Simulation summary

DFT-r2SCAN predicts that a Zn atom (bonded to 4 O; 3.09 Å from the defect) at interstitial H (charge -1; as H on metal; nearest metals Zn at 1.6 Å, Zn at 1.7 Å, Zn at 2.8 Å, Zn at 3.1 Å and Zn at 3.2 Å) in amorphous Ga-Zn oxide (Ga:Zn = 1:5) (remark: such values missed their lab check; a learned potential made the glass; usually not the lowest form at this charge; includes a lasting rearrangement of the glass) has a ⁶⁷Zn quadrupole coupling constant (C_Q) of 22.3 MHz and an EFG asymmetry parameter η of 0.54.